According to LAK on r2SCAN geometries, an O atom (bonded to 1 In and 2 Ga; 3.23 Å from the defect) at interstitial H (charge +1; as a hydroxyl; nearest metals Ga at 2.5 Å, Zn at 2.7 Å, Zn at 2.7 Å, In at 2.8 Å and Zn at 2.8 Å) in amorphous phase of InGaZnO4 (3 K/ps quench) (remark: such values missed their lab check; a learned potential made the glass) has a C_Q(¹⁷O) of 3.80 MHz. At the r2SCAN+rVV10 level, the reaction SiH4(g) → SiH3* + H* (dissociative adsorption) at the two atoms of one dimer (bare Si and bare Si) on bare Si(001)-2×1 surface with one C atom occupying the closest equivalent top-layer position that has no bond to the site (lateral cell area of 2.36 nm²) shows a length of the newly formed Si-Si bond in the product of 2.33 Å and a d_H-Si (new bond, final state) of 1.49 Å. At the PBE0-D3(BJ)//ωB97X-D3(BJ) level, the gas-phase ion-pair formation e⁻ + WOCl4(SMe2) → WOCl3(SMe2)⁺ + Cl⁻ + e⁻ (remark: not checked against measurements) shows a 0 K thermochemical threshold energy of 6.44 eV. According to PBEsol ΔSCF on r2SCAN+rVV10 geometries, an O atom (in C6H18N3O3Sn; bonded to 2 O) of the adsorbed product of the step O-Sn(NMe2)3* + O3 → O-Sn(NMe2)2(NMeCH2-OOOH)* (earlier: Sn(NMe2)4 binds at O-H and loses NMe2 as HNMe2) on α-cristobalite SiO2(101) surface with 4.9 single silanol groups per nm² (surface coverage 0.61 nm⁻²) (remark: its lab check passed, but had no case like this; the product may have lower forms; less sure, as electrons probably drifted into a level that the hole pulls down) has an O 1s binding energy (referenced to the vacuum level of the adsorbate-free surface, calibrated to one measured line) of 540.97 eV and an O 1s binding energy shift relative to the substrate peak of 3.03 eV. At the optB88-vdW//rev-vdW-DF2 level, the overall reaction WBr5(g) + (13/4) SiH2Cl2(g) = WSi2(s) + (5/4) SiBr4(g) + (13/2) HCl(g) (remark: this method missed its lab check, putting depositions too far uphill) shows a ZPE-uncorrected reaction energy (electronic energies only) of 1.86 eV, a reaction Gibbs energy at 200 °C with all gaseous species at partial pressures of 1 bar of -0.06 eV, a reaction Gibbs energy at 300 °C with all gaseous species at partial pressures of 1 bar of -0.43 eV and a reaction Gibbs energy at 400 °C with all gaseous species at partial pressures of 1 bar of -0.81 eV. According to HSE06, Ag_i in corundum (aluminum oxide) (chemical potentials referenced to the elemental phases) (remark: a lower state may be missing; the guest may have taken a host atom's site; not checked against measurements) has a defect formation enthalpy with the Fermi energy at midgap of 9.15 eV, an equilibrium charge state for a mid-gap Fermi level of 1 e, a formation energy (charge +4, Fermi level at VBM) of 0.97 eV, a formation energy (charge +3, Fermi level at VBM) of 1.15 eV, a formation energy (charge +2, Fermi level at VBM) of 2.64 eV and a formation energy (charge +1, Fermi level at VBM) of 5.10 eV. At the r2SCAN ΔSCF on r2SCAN+rVV10 geometries level, an O atom (bonded to O of the surface; accepting 2 H bonds from O) of adsorbed atomic O on hydroxylated MgO(111), with 13.1 bridging OH per nm² (coverage 1.09 per nm²) (remark: not checked against measurements; at best metastable, as a reacted form is lower) shows an initial-state contribution to the O 1s core-level shift relative to O bonded to 2 H in gas-phase H2O of -2.83 eV. According to DD-PBE0 on HSE06 geometries, Mn_In in bixbyite indium(III) oxide (space group Ia-3) (charge 0, spin 2, on the In site with 6 O at a mean 2.19 Å, about C2 symmetry, nucleus: Mn with 6 O at 1.93 to 2.30 Å, part of the defect and with the most spin) (remark: transition-metal guests' couplings missed their lab check; the orbital term is left out, and may be large) has an isotropic ⁵⁵Mn HFC a_iso of -100 MHz and an A_aniso(⁵⁵Mn) (A∥ = A_iso + 2A_aniso) of 28.8 MHz. According to B2GP-PLYP-D3(BJ)//ωB97X-D3(BJ), the gas-phase dissociative ionization e⁻ + BH2Me → BHMe + H⁺ + 2 e⁻ (remark: not checked against measurements) has a 0 K thermochemical threshold energy of 17.94 eV. At the r2SCAN-D4//ωB97X-D3(BJ) level, the unimolecular decomposition of TiCl(OH)2(g) to Ti(OH)2(g) and Cl(g) (remark: not checked against measurements) shows a dissociation energy at 0 K of 4.97 eV. At the rev-vdW-DF2 level, atomic titanium adsorbed as a layer on Si-terminated C54-TiSi2(111) (lateral cell area: 1.36 nm²) (remark: lies above a mixture of thinner and denser layers in rev-vdW-DF2; the program warned about an electronic state; may be far too high, as forms that rebuild the surface were set aside) shows an eΦ at an adsorbate coverage of 13.2 per nm² of 3.88 eV and a mean net charge per adsorbate from Bader analysis, coverage 13.2 per nm² of 0.48 e. At the PBEsol level, an ordered alloy formed by replacing 1 out of every 32 Si atoms with Ge in silicon (Si) (space group Fd-3m) (neutral Si31Ge supercell, space group I-43m, uniaxial tension along [111], all other stress components relaxed) shows a true tensile stress at 1% strain of 1.73 GPa, a true tensile stress at 2.5% strain of 4.27 GPa, a true tensile stress at 5% strain of 8.29 GPa, a true tensile stress at 7.5% strain of 11.9 GPa, a true tensile stress at 10% strain of 15.0 GPa and a true tensile stress at 12.5% strain of 17.6 GPa.